Sr2SO [P4/mmm] was studied in PBE (remark: doubtful: the cell and its end members may not have kept one structure), where its ΔE_mix vs. Fm-3m SrO and Fm-3m SrS equals 225.1 meV atom⁻¹.